Calculated properties

Calculations on Al4BiNi8Sb3 (Cm, monoclinic) with PET-OMat-S (machine-learned potential) yield a VRH shear modulus G of 40.57 GPa, a Hill-averaged Young's modulus of 109.0 GPa, a maximum zone-centre phonon frequency ω_max of the modelled cell of 317.9 cm-1 and a ΔE_mix vs. Pmn21 Ni2AlBi and Pmn21 Ni2AlSb of 10.09 meV atom⁻¹.